w-GaN ((0001) film at +1% biaxial strain, uniform polarization reversal through the layered hexagonal structure) was studied in r2SCAN+rVV10, where its c-axis spontaneous polarization, half the polarization change on switching equals 130.3 μC/cm², its mean anion displacement between the two polarization states, relative to the cations equals 1.244 Å and its effective charge of an anion over its travel equals -3.00 e. Ga-doped wurtzite Al0.67Sc0.33N with Ga on 8.33% of cation sites ((0001) film at -1% biaxial strain, one quasi-random Al28Sc16Ga4N48 cell, uniform polarization reversal through the layered hexagonal structure) was studied in r²SCAN, where its c-axis spontaneous polarization, half the polarization change on switching equals 118.3 μC/cm². Within LDA, wurtzite Ga0.75Sc0.25N with Y on 16.7% of the cation sites (stress-free, one quasi-random Ga28Sc12Y8N48 cell, uniform polarization reversal through the layered hexagonal structure) is found to have a c-axis spontaneous polarization, half the polarization change on switching of 104.2 μC/cm². Y-doped wurtzite AlN with Y on 41.7% of cation sites (stress-free, one quasi-random Al28Y20N48 cell, uniform polarization reversal through the layered hexagonal structure) was studied in r2SCAN+rVV10, where its c-axis spontaneous polarization, half the polarization change on switching equals 98.3 μC/cm², its mean anion displacement between the two polarization states, relative to the cations equals 1.072 Å and its effective charge of an anion over its travel equals -3.01 e. B-doped wurtzite GaN with B on 8.33% of cation sites ((0001) film at -3% biaxial strain, one quasi-random Ga44B4N48 cell, uniform polarization reversal through the layered hexagonal structure) was studied in GGA-PBEsol, where its c-axis spontaneous polarization, half the polarization change on switching equals 150.6 μC/cm². Within LDA, wurtzite GaN with Mg on 6.25% of the cation sites and compensating vacancies on 2.08% of the N sites (stress-free, one quasi-random Ga45Mg3N47 cell, uniform polarization reversal through the layered hexagonal structure) is found to have a c-axis spontaneous polarization, half the polarization change on switching of 132.2 μC/cm². wurtzite GaN with B on 4.17% of the cation sites ((0001) film at -2% biaxial strain, one quasi-random Ga46B2N48 cell, uniform polarization reversal through the layered hexagonal structure) was studied in GGA-PBEsol, where its c-axis spontaneous polarization, half the polarization change on switching equals 144.5 μC/cm². wurtzite Al0.75Sc0.25N with compensating vacancies on 4.17% of the cation sites and compensating vacancies on 4.17% of the N sites (stress-free, one quasi-random Al34Sc12N46 cell, uniform polarization reversal through the layered hexagonal structure) was studied in r²SCAN, where its c-axis spontaneous polarization, half the polarization change on switching equals 95.6 μC/cm². Within GGA-PBEsol, wurtzite Ga0.75Sc0.25N with Al on 8.33% of the cation sites (stress-free, one quasi-random Ga32Sc12Al4N48 cell, uniform polarization reversal through the layered hexagonal structure) is found to have a c-axis spontaneous polarization, half the polarization change on switching of 121.1 μC/cm². Mg-doped wurtzite ZnO with Mg on 33.3% of cation sites ((0001) film at +2% biaxial strain, one quasi-random Zn32Mg16O48 cell, uniform polarization reversal through the layered hexagonal structure) was studied in GGA-PBEsol, where its c-axis spontaneous polarization, half the polarization change on switching equals 73.4 μC/cm². Within r²SCAN, B-doped wurtzite Ga0.75Sc0.25N with B on 16.7% of cation sites (stress-free, one quasi-random Ga28Sc12B8N48 cell, uniform polarization reversal through the layered hexagonal structure) is found to have a c-axis spontaneous polarization, half the polarization change on switching of 123.2 μC/cm². Within r²SCAN, w-ZnO (stress-free, uniform polarization reversal through the layered hexagonal structure) is found to have a c-axis spontaneous polarization, half the polarization change on switching of 84.9 μC/cm². Within r²SCAN, Sc-doped wurtzite GaN with Sc on 33.3% of cation sites ((0001) film at +1% biaxial strain, one quasi-random Ga32Sc16N48 cell, uniform polarization reversal through the layered hexagonal structure) is found to have a c-axis spontaneous polarization, half the polarization change on switching of 111.5 μC/cm². Within LDA, Sc-doped wurtzite AlN with Sc on 8.33% of cation sites (stress-free, one quasi-random Al44Sc4N48 cell, uniform polarization reversal through the layered hexagonal structure) is found to have a c-axis spontaneous polarization, half the polarization change on switching of 130.2 μC/cm². B-doped wurtzite AlN with B on 16.7% of cation sites ((0001) film at +3% biaxial strain, one quasi-random Al40B8N48 cell, uniform polarization reversal through the layered hexagonal structure) was studied in LDA, where its c-axis spontaneous polarization, half the polarization change on switching equals 130.4 μC/cm². polar orthorhombic (Pca21) HfO2 with Y on 6.25% of the cation sites and compensating vacancies on 1.56% of the O sites, with the dopants filling adjacent cation planes in turn, normal to the polar phase's b axis (stress-free, Hf30Y2O63 cell, uniform polarization reversal through the tetragonal structure) was studied in r2SCAN+rVV10, where its c-axis spontaneous polarization, half the polarization change on switching equals 49.3 μC/cm², its mean anion displacement between the two polarization states, relative to the cations equals 0.537 Å and its effective charge of an anion over its travel equals -1.95 e. Sc-doped wurtzite GaN with Sc on 16.7% of cation sites ((0001) film at 0% biaxial strain, one quasi-random Ga40Sc8N48 cell, uniform polarization reversal through the layered hexagonal structure) was studied in GGA-PBEsol, where its c-axis spontaneous polarization, half the polarization change on switching equals 126.1 μC/cm². Within GGA-PBEsol, Sc-doped wurtzite GaN with Sc on 37.5% of cation sites (stress-free, one quasi-random Ga30Sc18N48 cell, uniform polarization reversal through the layered hexagonal structure) is found to have a c-axis spontaneous polarization, half the polarization change on switching of 114.5 μC/cm². B-doped wurtzite GaN with B on 16.7% of cation sites ((0001) film at +3% biaxial strain, one quasi-random Ga40B8N48 cell, uniform polarization reversal through the layered hexagonal structure) was studied in r2SCAN+rVV10, where its c-axis spontaneous polarization, half the polarization change on switching equals 134.6 μC/cm², its mean anion displacement between the two polarization states, relative to the cations equals 1.180 Å and its effective charge of an anion over its travel equals -3.05 e. Within r2SCAN+rVV10, wurtzite AlN with Sc on 33.3% of the cation sites, with the dopants filling whole columns along c (stress-free, Al32Sc16N48 cell, uniform polarization reversal through the layered hexagonal structure) is found to have a c-axis spontaneous polarization, half the polarization change on switching of 110.6 μC/cm², a mean anion displacement between the two polarization states, relative to the cations of 1.058 Å and an effective charge of an anion over its travel of -3.00 e. Within r2SCAN+rVV10, w-ZnO:Mg with Mg at 25% of cation sites, filling adjacent (0001) cation layers successively (stress-free, Zn36Mg12O48 cell, uniform polarization reversal through the layered hexagonal structure) is found to have a c-axis spontaneous polarization, half the polarization change on switching of 82.7 μC/cm², a mean anion displacement between the two polarization states, relative to the cations of 1.206 Å and an effective charge of an anion over its travel of -2.01 e. wurtzite AlN with 8.33% Zn on the cation sublattice and 8.33% O on the anion sublattice (stress-free, one quasi-random Al44Zn4N44O4 cell, uniform polarization reversal through the layered hexagonal structure) was studied in r²SCAN, where its c-axis spontaneous polarization, half the polarization change on switching equals 130.8 μC/cm². Within r²SCAN, wurtzite Al0.75Sc0.25N with B on 8.33% of the cation sites ((0001) film at -1% biaxial strain, one quasi-random Al32Sc12B4N48 cell, uniform polarization reversal through the layered hexagonal structure) is found to have a c-axis spontaneous polarization, half the polarization change on switching of 124.6 μC/cm². wurtzite ZnO with Mg on 66.7% of the cation sites ((0001) film at -1% biaxial strain, one quasi-random Mg32Zn16O48 cell, uniform polarization reversal through the layered hexagonal structure) was studied in r2SCAN+rVV10, where its c-axis spontaneous polarization, half the polarization change on switching equals 83.2 μC/cm², its mean anion displacement between the two polarization states, relative to the cations equals 1.214 Å and its effective charge of an anion over its travel equals -1.99 e. Within r2SCAN+rVV10, wurtzite Ga0.75Sc0.25N with B on 4.17% of the cation sites (stress-free, one quasi-random Ga34Sc12B2N48 cell, uniform polarization reversal through the layered hexagonal structure) is found to have a c-axis spontaneous polarization, half the polarization change on switching of 122.0 μC/cm², a mean anion displacement between the two polarization states, relative to the cations of 1.187 Å and an effective charge of an anion over its travel of -3.01 e. Y-doped wurtzite Al0.83Sc0.17N with Y on 8.33% of cation sites (stress-free, one quasi-random Al36Sc8Y4N48 cell, uniform polarization reversal through the layered hexagonal structure) was studied in GGA-PBEsol, where its c-axis spontaneous polarization, half the polarization change on switching equals 113.5 μC/cm². wurtzite GaN with 8.33% Zn on the cation sublattice and 8.33% O on the anion sublattice (stress-free, one quasi-random Ga44Zn4N44O4 cell, uniform polarization reversal through the layered hexagonal structure) was studied in GGA-PBEsol, where its c-axis spontaneous polarization, half the polarization change on switching equals 129.4 μC/cm². Within r2SCAN+rVV10, Y-doped wurtzite GaN with Y on 16.7% of cation sites ((0001) film at -2% biaxial strain, one quasi-random Ga40Y8N48 cell, uniform polarization reversal through the layered hexagonal structure) is found to have a c-axis spontaneous polarization, half the polarization change on switching of 130.3 μC/cm², a mean anion displacement between the two polarization states, relative to the cations of 1.334 Å and an effective charge of an anion over its travel of -2.91 e. Within LDA, Mg-doped wurtzite ZnO with Mg on 33.3% of cation sites (stress-free, one quasi-random Zn32Mg16O48 cell, uniform polarization reversal through the layered hexagonal structure) is found to have a c-axis spontaneous polarization, half the polarization change on switching of 84.9 μC/cm². Within GGA-PBEsol, Gd-doped wurtzite GaN with Gd on 25% of cation sites (stress-free, one quasi-random Ga36Gd12N48 cell, uniform polarization reversal through the layered hexagonal structure) is found to have a c-axis spontaneous polarization, half the polarization change on switching of 113.7 μC/cm². Sc-doped wurtzite AlN with Sc on 16.7% of cation sites ((0001) film at +2% biaxial strain, one quasi-random Al40Sc8N48 cell, uniform polarization reversal through the layered hexagonal structure) was studied in r²SCAN, where its c-axis spontaneous polarization, half the polarization change on switching equals 112.4 μC/cm². Within LDA, Ga-doped wurtzite Al0.67Sc0.33N with Ga on 16.7% of cation sites ((0001) film at -1% biaxial strain, one quasi-random Al24Sc16Ga8N48 cell, uniform polarization reversal through the layered hexagonal structure) is found to have a c-axis spontaneous polarization, half the polarization change on switching of 119.4 μC/cm².